Computed values

Q: What does rev-vdW-DF2 give for the elementary step cyclo[CH(SiH2)CHCHCHCH]_ads → Cp_ads + SiH2_ads at the silicon/titanium-terminated Ti5Si3(0001) surface (remark: the program warned about an electronic state)?
A: The Si-C distance in the transition state (breaking bond) is 2.42 Å, the magnitude of the transition state's imaginary frequency (rigid slab) is 168 cm-1, the net Bader charge on the adsorbate in the transition state is -1.20 e and the zero-point correction to the forward barrier is -0.10 eV.